Computed values

* BaCa2Pt (space group Cmcm): DFT (r2SCAN) size of the Ca NMR quadrupolar coupling CQ 1.08 MHz, highest nuclear quadrupole resonance frequency of calcium 0.230 MHz
* TaB3 (space group C2/m): DFT (r2SCAN) average volume per atom 8.6 Å³/atom
* AuCu3-type UGe3: DFT (r2SCAN) plasma frequency 5.11 eV, vF,rms 4.95 ×10⁵ m/s, λ × ρ0 11.5 ×10⁻¹⁶ Ω m²
* C22H20F4I2N4O2 (space group P-1): r²SCAN+rVV10 hull distance 310 meV per atom, E_coh 4.84 eV/atom, D_calc 2.09 g/cm³, spin-orbit-corrected formation energy per atom -0.249 eV/atom
* C8H14N2O7 (space group P-1): r²SCAN+rVV10 shifted to the HSE06 gap long-wavelength refractive index 1.62, optical dielectric constant 2.64, index of refraction at 589 nm 1.64, optical birefringence (λ → ∞) 0.155, double refraction for 589 nm light 0.166, Abbe number 47
* KGaH4 (space group Pnma): DFT (r2SCAN) K0 13 GPa
* BaMoFeP2 (space group I-4m2): DFT (r2SCAN) size of the Mo NMR quadrupolar coupling CQ 0.342 MHz, highest nuclear quadrupole resonance frequency of molybdenum 0.103 MHz, zz component of the Fe electric-field-gradient tensor in its principal axis system 0.34 ×10²¹ V/m², Fe quadrupolar asymmetry parameter ηQ 0.00, zz component of the P electric-field-gradient tensor in its principal axis system 2.62 ×10²¹ V/m², P quadrupolar asymmetry parameter ηQ 0.17
* PbUSiO6·H2O (space group P21/c): DFT (r2SCAN) elastic constant C46 -0.9 GPa
* Na6Au2Ga (space group R-3m): DFT (r2SCAN) average volume per atom 25.1 Å³/atom
* ZrZnGa (space group P-6m2): DFT (r2SCAN) zz component of the Zr electric-field-gradient tensor in its principal axis system -9.38 ×10²¹ V/m², Zr quadrupolar asymmetry parameter ηQ 0.00, size of the Zr NMR quadrupolar coupling CQ 39.9 MHz, highest nuclear quadrupole resonance frequency of zirconium 12.0 MHz, zz component of the Zn electric-field-gradient tensor in its principal axis system 2.22 ×10²¹ V/m², Zn quadrupolar asymmetry parameter ηQ 0.00
* Nb2WSe2S4 (space group Cm): r²SCAN+rVV10 elastic constant C46 0.7 GPa
* BiSbO3 (space group C2/c): DFT (r2SCAN) occupation n_5p per Sb atom 1.6, occupied Sb 5p band center relative to the valence band maximum -3.36 eV, occupation n_2p per O atom 5.0, occupied O 2p band center relative to the valence band maximum -2.88 eV
* NdPd2Ge (space group Pnma): DFT (r2SCAN) formation enthalpy -0.91 eV/atom
* C2H3O7PU (space group P2_1/c): r²SCAN+rVV10 electron effective mass m* 7.50 m_e
* Fr2MnTe2 (space group Ibam): DFT (r2SCAN) magnetic transition temperature (MFA) 358 K, Curie-Weiss temperature θCW -375 K
* V2NiPd3 (space group Pmm2): DFT (r2SCAN) density of states at the Fermi level 0.62 per eV per atom
* K3NaMg2F9 (space group P-3m1): hybrid DFT (HSE06) computed electronic band gap 0.00 eV
* CaPbMgCl6 (space group P-31c): r²SCAN+rVV10 occupation n_6s per Pb atom 2.0, occupied Pb 6s band center relative to the valence band maximum -5.81 eV, occupation n_6p per Pb atom 1.2, occupation n_3p per Cl atom 5.7, occupied Cl 3p band center relative to the valence band maximum -1.77 eV
* C16H13FO2S (space group P-1): r²SCAN+rVV10 mh* (13° from a*) 2.1 m_e, hole effective mass mh* at 24° to the [11−1] axis 6.4 m_e, hole effective mass mh* at 11° to the [011] axis 13 m_e
* ZrTi2Ru3 (space group P4/mmm): DFT (r2SCAN) reflectance at 450 nm 61 %, reflectance at 550 nm 57 %, reflectance at 633 nm 58 %, reflectance at 650 nm 57 %
* Ni14AlSb (space group P4/mmm): DFT (r2SCAN) DOS at EF with SOC 1.13 per eV per atom
* Sr (space group R-3m): DFT (r2SCAN) reflectance at 450 nm 62 %, reflectance at 550 nm 61 %, reflectance at 633 nm 62 %, reflectance at 650 nm 61 %
* Pd14GaAl (space group P4/mmm): DFT (r2SCAN) interband ε2 at 3 eV 10, interband ε2 at 5 eV 5.2
* Hf3B3C (space group Cmcm): DFT (r2SCAN) formation enthalpy -0.98 eV/atom
* Sr2IrIn (space group Amm2): DFT (r2SCAN) formation enthalpy -0.33 eV/atom
* Ti3Pd4Zn2 (space group C2/m): DFT (r2SCAN) bare conduction-electron plasma energy Ep 2.29 eV, minimum unscreened plasma energy over polarizations 1.46 eV, lowest plasmon excitation energy 11.89 eV, total solar absorptance of an opaque surface 44 %, visible transmittance T_vis at a film thickness of 10 nm 22 %, hyperbolic bandwidth 0.00 eV
* BaRhBiAs (space group P4/nmm): r²SCAN+rVV10 occupation n_6p per Bi atom 3.7, centre of gravity of the occupied Bi 6p states with respect to the Fermi energy -2.32 eV, occupation n_4s per As atom 1.7, centre of gravity of the occupied As 4s states with respect to the Fermi energy -11.73 eV, occupation n_4p per As atom 3.8, centre of gravity of the occupied As 4p states with respect to the Fermi energy -3.91 eV
* TlH5P2O8 (space group C2/c): DFT (r2SCAN) occupation n_3p per P atom 1.1, occupied P 3p band center relative to the valence band maximum -5.23 eV, occupation n_2p per O atom 5.0, occupied O 2p band center relative to the valence band maximum -2.87 eV
* Sc5Ni2Cu (space group I4/mcm): DFT (r2SCAN) electron count per formula unit in the interstitial region 0.10
* Ti2MnGa2 (space group P4/mbm): DFT (r2SCAN) average volume per atom 15.8 Å³/atom
* K2NiCr2Se6 (space group C2/m): DFT (r2SCAN) formation enthalpy -0.88 eV/atom
* NiMn5Br12 (space group C2/m): r²SCAN+U+rVV10 hull distance 5 meV per atom, D_calc 4.52 g/cm³